Simulation summary

| crystal | symmetry | case | functional | remark | result |
|---|---|---|---|---|---|
| Ta2Ir3Co3 | Pm | on the lattice of Mo2Ir3Co3 | GGA-PBEsol | - | mean density of states in a window of roughly ±0.2 eV centred on E_F 0.648 states/eV per atom |
| Zn4GeSb3 | Pm-3m | on the lattice of Au4GeSb3 | HSE | - | mean density of states in a window of roughly ±0.2 eV centred on E_F 0.374 states/eV per atom |
| TiFe4Ir | F-43m | - | rVV10 | - | polycrystalline longitudinal elastic wave velocity v_l 5.654 km/s; transverse acoustic velocity v_T in polycrystalline form 3.109 km/s; Debye temperature from elastic constants 443.3 K |
| TaRh3B | Pm-3m | - | GGA-PBEsol | - | mean density of states in a window of roughly ±0.2 eV centred on E_F 1.300 states/eV per atom; Hill shear modulus 47.49 GPa; isotropic Young's modulus in the Voigt–Reuss–Hill (VRH) scheme 134.5 GPa; elastic stiffness coefficient c11 437.3 GPa; elastic stiffness coefficient c12 184.0 GPa; elastic stiffness coefficient c44 21.10 GPa |
| SrSnSb2O8 | C2/m | - | vdW-DF | - | effective mass of electrons 0.39 m0 |
| Mg2SnSiN4 | I-42m | - | r²SCAN | - | reciprocal of the direction-averaged inverse hole effective mass 1.377 m0 |
| Hg2Zn3Te5 | R3m | - | GGA-PBEsol | - | heat of formation -0.28 eV per atom |
| Hg2Cu2S3Te | Cm | - | r²SCAN | - | ρ 6.756 g cm⁻³; average nearest-neighbor distance 2.355 Å; lattice parameter along the a axis 13.63 Å; b-axis length 3.960 Å; c-axis lattice parameter 6.945 Å; conventional-cell β 99.46 ° |
| W3MoCu2Al10 | P4/mmm | +0.5% biaxial strain in the (001) plane | r²SCAN | - | ΔE vs. the undeformed cell 0.843 meV atom⁻¹; direction-averaged in-plane stress σ_ip (positive for tension) 1.922 GPa |
| Mg2CdZn4O7 | R3m | -3% uniaxial strain along [0001] | MACE-MPA-0 (machine-learned potential) | - | atomic volume 12.8 Å3/atom |
| Ti3Si5C8 | P3m1 | - | MACE-MPA-0 (machine-learned potential) | without LO-TO splitting | highest phonon wavenumber at q = 0 (without LO–TO splitting) 771 cm^-1 |
| LiYbO2 | R-3m | - | HSEsol | - | effective mass of electrons 0.73 m0 |